O₆Si₂Sn (C2)
functional: PBE+U
calculated smallest direct gap: 3.422 eV

In3GaBi4 (Pmm2), -2.4% biaxial strain in the (100) plane
functional: DFT-PBEsol
lattice constant a: 5.003 Å
lattice constant b: 9.441 Å
lattice constant c: 4.711 Å
density: 9.327 g/cm³
mean distance to the nearest neighbour: 3.047 Å
shortest distance from Bi to its first shell of neighbours: 3.007 Å

As₄S₃Te₃, two-dimensional crystal
functional: DFT-r2SCAN
ionization potential: 4.87 eV

Mo₄SSe₇, two-dimensional crystal, +1% in-plane biaxial strain
functional: CHGNet 0.3.0 (machine-learned potential)
energy relative to the unstrained cell: 2.542 meV/atom
mean in-plane stress, positive in tension: 1.190 N/m